{"compound": "AlInGa2P3As", "space_group": "Pm, #6", "system": "neutral missing As atom (v_As), 32-atom simulation cell", "method": "hybrid DFT (HSE06)", "theoretical ε(lowest unoccupied) − ε(highest occupied) [eV]": 0.000}
{"compound": "InGaN2", "space_group": "Pmn21", "system": "(100) surface, 8.5 Å film", "method": "DFT-PBE", "E_vac − E_VBM [eV]": 5.43}
{"compound": "HfSSe", "space_group": "P3m1", "system": "sheet, 3 layers", "method": "MS2", "remark": "doubtful: it includes the strain energy of another functional's geometry", "cleavage energy E_cl [J/m2]": -0.01}
{"compound": "6H-ZnS(10-10) surface", "space_group": "P6_3mc, #186", "system": "7.7 Å thick layer", "method": "SevenNet-0 (machine-learned potential)", "E_surf [J/m2]": 0.76}
{"compound": "Ag3As(0001) surface", "space_group": "P6_3/mmc, #194", "system": "7.2 Å thick layer", "method": "DFT (r2SCAN)", "work function φ [eV]": 4.71}
{"compound": "GaAlPAs", "space_group": "P3m1, #156", "system": "neutral As self-interstitial (As_i), relative to the pure elements, supercell of 36 atoms", "method": "AM05", "remark": "doubtful: it includes the strain energy of another functional's geometry", "formation energy E_f [eV]": 3.00}
{"compound": "ZrTiO4", "space_group": "Pmn21", "method": "DFT-PBE", "lattice parameter a [angstrom]": 3.933, "lattice parameter b [angstrom]": 6.281, "lattice constant c [angstrom]": 9.355}
{"compound": "α-Zr(0001) surface", "system": "12.8 Å thick layer", "observed": "Zr (α (hcp), P63/mmc): mean surface energy 1.9 J/m²", "method": "RPBE", "E_surf [J/m2]": 1.48}
{"compound": "Hf2Sn2Te3SSe4", "system": "free-standing 2D crystal", "method": "DFT-PBE", "average nearest-neighbour interatomic distance [angstrom]": 2.712, "thickness between the outermost atoms [angstrom]": 3.423, "lattice parameter a [angstrom]": 7.620, "lattice parameter b [angstrom]": 13.93, "avg. distance from S to its 3 NNs [angstrom]": 2.602, "avg. distance from Te to its 3 NNs [angstrom]": 2.958}
{"compound": "O3-NaTiO2", "space_group": "R-3m, #166", "system": "neutral Na antisite on the Ti site (Na_Ti), 28-atom simulation cell", "method": "PW91", "electronic density of states near the Fermi level (within about 0.4 eV) [states/eV per atom]": 0.313, "spin polarisation near the Fermi level [%]": 29.86, "net spin magnetisation per cell [μB]": 2.909, "max. atomic spin moment m_s [μB]": 0.422}
{"compound": "SnSiO4(1 0 0) surface", "space_group": "P-42_1m, #113", "system": "4.5 Å thick layer", "method": "DFT-PBE", "E_surf [J/m2]": 0.22}
{"compound": "WTiSi2(0 1 0) surface", "space_group": "P-6m2, #187", "system": "5.9 Å thick layer", "method": "DFT (LDA)", "electronic density of states near the Fermi level (within about 0.2 eV) [states/eV per atom]": 0.917}
{"compound": "GaAlPSb", "space_group": "P3m1", "system": "(11-20) surface, 6.1 Å film", "method": "hybrid DFT (HSE06)", "E_vac − E_VBM [eV]": 5.45}
{"compound": "InBPSb", "space_group": "R3m", "system": "neutral In vacancy, 28-atom cell", "method": "DFT (r2SCAN)", "average nearest-neighbor outward relaxation at the defect site [angstrom]": -0.302, "largest atomic shift in the host crystal [angstrom]": 0.333}
{"compound": "YTaSi2(0 1 0) surface", "space_group": "Pmc2_1, #26", "system": "10.6 Å thick layer", "method": "DFT-PBE", "electronic density of states near the Fermi level (within about 0.2 eV) [states/eV per atom]": 0.582}
{"compound": "NiPtPdAu", "space_group": "Cm, #8", "method": "revPBE", "remark": "doubtful: the average over energy may be far from the value at the Fermi level itself, and can even change the other way", "electronic density of states near the Fermi level (within about 0.4 eV) [states/eV per atom]": 1.276, "spin polarisation near the Fermi level [%]": -49.89}
{"compound": "MgCdSe2", "space_group": "R3m", "system": "(11-20) surface, 6.5 Å film", "method": "PBE+D3(BJ)", "theoretical band gap [eV]": 2.06}
{"compound": "MgSiTe3", "space_group": "R3m, #160", "system": "free-standing 2D crystal, 1 layer thick", "method": "MACE-MPA-0 (machine-learned potential)", "remark": "doubtful: it includes the strain energy of another functional's geometry", "E_form [eV per atom]": -0.22}
{"compound": "Ca2ZnCdO4", "space_group": "P-42m, #111", "method": "MACE-MPA-0 (machine-learned potential)", "E_form [eV per atom]": -2.13}
{"compound": "L12 Fe3Pd(1 1 1) surface", "space_group": "Pm-3m, #221", "system": "6.5 Å thick layer", "method": "DFT-PBE", "magnetic moment [μ_B/atom]": 2.27}
{"compound": "CdSc2O4", "space_group": "Fd-3m, #227", "system": "neutral missing Sc atom (v_Sc), 28-atom simulation cell", "method": "DFT-PBEsol", "max. atomic spin moment m_s [μB]": 0.419}
{"compound": "Sn2Pt2S3Se5", "space_group": "Pm, #6", "system": "free-standing 2D crystal, 1 layer thick", "method": "r2SCAN+rVV10", "remark": "doubtful", "conduction band minimum below the vacuum level [eV]": 4.66}
{"compound": "TiSnW2S4Se4", "system": "sheet", "method": "optB86b-vdW", "work function φ [eV]": 5.79}
{"compound": "GaAs", "system": "slab cut parallel to the (10-10) plane, thickness of about 10 Å, with substitution of the outermost As by P", "method": "DFT-PBEsol", "theoretical band gap [eV]": 1.11}
{"compound": "K2NiF4-type Ba2RuO4", "space_group": "I4/mmm", "system": "(001) surface, 6.8 Å film", "method": "MACE-MPA-0 (machine-learned potential)", "E_surf [J/m2]": 0.33}
{"compound": "Sc2CO(10-10) surface", "space_group": "R-3m, #166", "system": "4.6 Å thick layer", "method": "DFT-PBEsol", "electronic density of states near the Fermi level (within about 0.2 eV) [states/eV per atom]": 0.461}
{"compound": "SiAs2O7", "space_group": "P21/c", "method": "DFT-PBE", "hole eff. mass (directional harmonic avg.) [m₀]": 2.396}
{"compound": "NbReSi", "space_group": "P-62m", "method": "DFT-PBE", "electronic density of states near the Fermi level (within about 0.2 eV) [states/eV per atom]": 0.679}
{"compound": "TiVO4", "space_group": "Cmmm, #65", "method": "DFT (r2SCAN)", "electronic density of states near the Fermi level (within about 0.2 eV) [states/eV per atom]": 0.440, "spin polarisation near the Fermi level [%]": 100, "max. atomic spin moment m_s [μB]": 0.796}
{"compound": "KNaTaNbO6", "space_group": "F-43m, #216", "system": "W on the Nb site (W_Nb), site fraction 1/4", "method": "DFT-PBE", "remark": "doubtful: it includes the strain energy of another functional's geometry", "substitution energy [eV]": 1.90}
{"compound": "RuIrPtNiAl4", "space_group": "Pmmm, #47", "system": "Au on the Pt site (Au_Pt), site fraction 1/4", "method": "DFT-PBE", "electronic density of states near the Fermi level (within about 0.4 eV) [states/eV per atom]": 0.356}
{"compound": "Ga3Al2N5", "space_group": "Cm, #8", "system": "Sn on the Al site (Sn_Al) (site 1 of 2), site fraction 1/6", "method": "DFT-PBE", "remark": "doubtful: it includes the strain energy of another functional's geometry", "substitution energy [eV]": 5.32}